* orthorhombic HfNBr in Pmmn: HSE06+D3(BJ) calculated direct band gap 3.228 eV
* rhombohedral Sr₂Au₃Ge in R-3m, (0001)-plane biaxial strain: +0.75%: HISS (remark: without LO-TO splitting) highest phonon wavenumber at q = 0 (without LO–TO splitting) 142 cm-1
* SrSn5 in P6/mmm: PBEsol (remark: doubtful) density of states within about 0.2 eV of the Fermi energy 0.465 states/eV per atom
* In2Al2P3As in P-4m2, +3% uniaxial strain along [110], other dimensions held: GFN1-xTB (tight binding) wavenumber of the lowest-lying optical phonon at the Brillouin zone centre (negative if imaginary) 37.53 cm-1